First-principles data

DFT (PBE) predicts that Nb2AsP(100) (space group Imm2) (t_film = 5.0 Å) (remark: doubtful: it includes the strain energy of another functional's geometry) has a surface energy of 2.40 J m-2.

DFT (PBEsol) predicts that the (110) surface of zinc-blende ZnS (space group F-43m) (7.6 Å film) has a surface energy of 0.52 J m-2.

DFT (PBE) gives TaNbC(11-20) (space group P3m1) (t_film = 6.2 Å) (remark: doubtful: it includes the strain energy of another functional's geometry) a surface energy of 3.31 J m-2.

DFT (PBEsol) gives hexagonal indium mononitride(11-20) (t_film = 3.6 Å) (remark: doubtful: it includes the strain energy of another functional's geometry) a surface energy of 1.16 J m-2.

r2SCAN+D3(BJ) predicts that AuAlGa(110) (space group F-43m) (t_film = 4.3 Å) (remark: doubtful: it includes the strain energy of another functional's geometry) has a surface energy of 1.23 J m-2.

PET-OMAD-S (machine-learned potential) predicts that Nb2CN(100) (space group Imm2) (t_film = 6.0 Å) has a surface energy of 2.80 J m-2.

DFT (PBEsol) predicts that the (100) surface of MgCd4Se2Te3 (space group I-4m2) (6.7 Å film) has a surface energy of 0.34 J m-2.

EAM (force field) predicts that AlCu(11-20) (space group R-3m) (t_film = 4.1 Å) has a surface energy of 1.54 J m-2.

DFT (r2SCAN) gives Te2Se(100) (space group C2) (t_film = 10.8 Å) (remark: doubtful: it includes the strain energy of another functional's geometry) a surface energy of 0.08 J m-2.

PET-OMat-S (machine-learned potential) predicts that the (100) surface of Pd2GeSi (space group Pmma) (9.8 Å film) has a surface energy of 0.54 J m-2.

MACE-MPA-0 (machine-learned potential) predicts that TiNiS2(010) (space group Imm2) (t_film = 11.2 Å) has a surface energy of 0.61 J m-2.

PET-MAD-S 1.6 (machine-learned potential) predicts that TiTaSiGe(100) (space group Pmn21) (t_film = 7.0 Å) has a surface energy of 1.80 J m-2.

PET-MAD-S 1.6 (machine-learned potential) predicts that the (110) surface of TiNbSi4 (space group F222) (4.2 Å film) has a surface energy of 2.01 J m-2.

DFT (r2SCAN) predicts that the (010) surface of Zn2SnO4 (space group Pbam) (9.7 Å film) has a surface energy of 0.62 J m-2.

DFT (PBEsol) predicts that a (010)-oriented surface of Li5AlO4 (pentalithium aluminate) (space group Pmmn) (t_film = 6.4 Å) has a surface energy of 1.03 J m-2.

PET-OMat-S (machine-learned potential) gives the (110) surface of vacancy-ordered double perovskite Cs2PtBr6 (space group Fm-3m) (7.5 Å film) a surface energy of 0.06 J m-2.

DFT (PBE) predicts that MgCdZn2O4(010) (space group Amm2) (t_film = 8.0 Å) has a surface energy of 1.78 J m-2.

r2SCAN+D3(BJ) gives a (0001)-oriented surface of low quartz (silicon(IV) oxide) (t_film = 10.9 Å) (remark: doubtful: it includes the strain energy of another functional's geometry) a surface energy of 2.69 J m-2. In the lab, SiO2 (quartz, P3121) shows a mean surface energy of 0.78 J/m² (powder).

DFT (PBE) predicts that the (001) surface of GeSnO4 (space group P21/c) (10.3 Å film) has a surface energy of 1.20 J m-2.

WC predicts that fcc copper(110) (t_film = 7.6 Å) (remark: doubtful: it includes the strain energy of another functional's geometry) has a surface energy of 1.92 J m-2. In experiments on Cu (Fm-3m), the mean surface energy is 1.67 J/m².

DFT (PBE) predicts that a (100)-oriented surface of GeSe2 (germanium(IV) selenide) (space group Fdd2) (t_film = 12.7 Å) has a surface energy of 0.25 J m-2.

PET-OMAD-S+D3(BJ) (machine-learned potential) gives the (010) surface of BaSnS2 (space group P21/c) (6.0 Å film) a surface energy of 0.46 J m-2.

DFT (PBEsol) predicts that the (001) surface of Fe3Ni2 (space group Immm) (13.1 Å film) has a surface energy of 2.53 J m-2.

DFT (PBE) gives the (11-20) surface of Pb3SSeTe (space group P3m1) (8.7 Å film) (remark: doubtful: it includes the strain energy of another functional's geometry) a surface energy of 0.24 J m-2.

PET-OMAD-S (machine-learned potential) gives Al4P2AsSb(010) (space group Cm) (t_film = 6.1 Å) a surface energy of 0.80 J m-2.

DFT (PBE) gives B1 silver monochloride(001) (t_film = 8.4 Å) a surface energy of 0.13 J m-2.

DFT (PBE) predicts that Ga2AlP3(100) (space group Imm2) (t_film = 11.7 Å) has a surface energy of 0.81 J m-2.

MACE-MPA-0 (machine-learned potential) gives the (11-20) surface of LaNiSnH2 (space group P63/mmc) (6.7 Å film) a surface energy of 1.08 J m-2.

PET-MAD-S 1.6 (machine-learned potential) gives zincblende cadmium(II) selenide(110) (t_film = 13.2 Å) a surface energy of 0.36 J m-2.

SevenNet-0+D3(BJ) (machine-learned potential) predicts that O3-NaRhO2(11-20) (space group R-3m) (t_film = 6.2 Å) has a surface energy of 1.46 J m-2.

DFT (PBEsol) predicts that a (001)-oriented surface of manganosite (manganous oxide) (t_film = 4.3 Å) (remark: not the ground state) has a surface energy of 0.60 J m-2.

DFT (PBE) gives RuPt4(001) (space group Immm) (t_film = 20.7 Å) (remark: doubtful: it includes the strain energy of another functional's geometry) a surface energy of 1.68 J m-2.